| formula | space group | case | method | remark | result |
|---|---|---|---|---|---|
| Zr5Ga4 | P63/mcm | Hf substituting for Zr (14-fold site), 1 in 20 | GGA-PBEsol | - | substitution energy E_sub 0.2 eV |
| Ba₂CaMgCd₂P₂As₂ | Cm, monoclinic | - | r²SCAN | - | atomic volume 26 Å^3/atom |
| Cu₂Al₃ | P3̄m1, trigonal | substitutional Nb impurity at the Al site (Nb_Al) (11-fold site), substituted fraction x = 1/18 | HSE | doubtful | substitution energy E_sub 0.9 eV |
| IrRh₂In₄ | R3̄m, rhombohedral | - | GGA-PBEsol | - | bulk modulus 147 GPa |
| USi₃ | Pm3̄m, cubic | substitutional Lu impurity at the U site (Lu_U), substituted fraction x = 1/8 | r2SCAN+SOC | - | mean density of states in a window of roughly ±0.4 eV centred on E_F 0.721 states/eV per atom |
| Ca2Au3InAl4 | P-4m2 | neutral N interstitial, 30-atom cell | r²SCAN | - | mean density of states in a window of roughly ±0.4 eV centred on E_F 0.381 states/eV per atom |
| inverse Heusler Mn₂CoGe | - | substitutional Pb impurity at the Ge site (Pb_Ge), substituted fraction x = 1/8 | MACE-MPA-0 (machine-learned potential) | - | substitution energy E_sub 2.5 eV |
| Y₂O₃ | - | film with its surfaces parallel to the (001) planes, roughly 13 angstroms thick | HISS | - | valence band maximum below the vacuum level 5.2 eV |